First-principles data

| crystal | space group | method | result |
|---|---|---|---|
| MgRhSi | Pnma, #62 | DFT (r2SCAN) | real part of the dielectric constant at a wavelength of 633 nm -4.8; imaginary part of the dielectric function at 633 nm 18 |
| CaSb3O4Br3 | I4mm, #107 | r²SCAN+rVV10 | ΔH_f -1.59 eV per atom |